{"compound": "Al1 Hf1 Li1 Pt1", "space_group": "F-43m, #216", "method": "MACE-MPA-0 (machine-learned potential)", "bulk modulus B [GPa]": 164}
{"compound": "TiCuGeSi", "space_group": "P4/nmm", "method": "DFT-PBEsol", "bulk modulus B [GPa]": 136}
{"compound": "Ba1 Ge2 Ni1 Ru1", "space_group": "I-4m2, #119", "method": "DFT-PBEsol", "bulk modulus B [GPa]": 72}
{"compound": "SnHfO3", "space_group": "R3m", "method": "DFT-PBEsol", "bulk modulus B [GPa]": 129}
{"compound": "Ta2ZnGa3", "space_group": "R-3m", "method": "DFT-PBEsol", "bulk modulus B [GPa]": 168}
{"compound": "Br1 Cl1 H2 O2 Pb2", "space_group": "P3m1, #156", "method": "DFT-PBEsol", "bulk modulus B [GPa]": 42}
{"compound": "F1 La1 Se1", "space_group": "R-3m, #166", "method": "DFT-PBEsol", "bulk modulus B [GPa]": 60}
{"compound": "Ag1 Cs2 F6 Rh1", "space_group": "Fm-3m, #225", "method": "BLYP", "bulk modulus B [GPa]": 41}
{"compound": "In6 Zr1", "space_group": "Fm-3m, #225", "method": "DFT-PBEsol", "bulk modulus B [GPa]": 61}
{"compound": "Rb3Bi3Te2SSe3", "space_group": "Cm", "method": "PET-OMat-S (machine-learned potential)", "bulk modulus B [GPa]": 27}
{"compound": "C6 Nb1 Si4 Ti1", "space_group": "Pmm2, #25", "method": "HISS", "bulk modulus B [GPa]": 226}
{"compound": "Mn1 Ta1 V1", "space_group": "Imma, #74", "method": "DFT-PBEsol", "bulk modulus B [GPa]": 247}
{"compound": "Br2 Cl1 Cs2 I3 S1", "space_group": "Fmm2, #42", "method": "PET-MAD-S 1.6 (machine-learned potential)", "bulk modulus B [GPa]": 11}
{"compound": "Co1 N1 Sc3", "space_group": "Pm-3m, #221", "method": "DFT-PBEsol", "bulk modulus B [GPa]": 116}
{"compound": "LiCuAl2Se4", "space_group": "I-42m", "method": "DFT-PBEsol", "bulk modulus B [GPa]": 56}
{"compound": "Ni1 Pd2 Ru5", "space_group": "I4/mmm, #139", "method": "PET-OMat-S (machine-learned potential)", "bulk modulus B [GPa]": 243}
{"compound": "Au1 La3 Zn2", "space_group": "P4/mmm, #123", "method": "hybrid DFT (HSE06)", "bulk modulus B [GPa]": 52}
{"compound": "Be2 Cd1 Te4 Zn1", "space_group": "Pc, #7", "method": "SevenNet-0 (machine-learned potential)", "bulk modulus B [GPa]": 47}
{"compound": "Al1 Mg3 Sc3 Zn2", "space_group": "P-62m, #189", "method": "hybrid DFT (HSE06)", "bulk modulus B [GPa]": 62}
{"compound": "Al1 As3 Ga4 Sb2", "space_group": "R3m, #160", "method": "PET-MAD-S 1.6 (machine-learned potential)", "bulk modulus B [GPa]": 59}
{"compound": "Bi2 Sr3", "space_group": "R-3, #148", "method": "DFT-PBEsol", "bulk modulus B [GPa]": 29}
{"compound": "Al6 As1 N5", "space_group": "P31m, #157", "method": "DFT-PBEsol", "bulk modulus B [GPa]": 166}
{"compound": "Hg1 Se1 Te1 Zn1", "space_group": "R3m, #160", "method": "SevenNet-l3i5+D3(BJ) (machine-learned potential)", "bulk modulus B [GPa]": 49}
{"compound": "Ni2 Pt7", "space_group": "P-31m, #162", "method": "DFT-PBEsol", "bulk modulus B [GPa]": 270}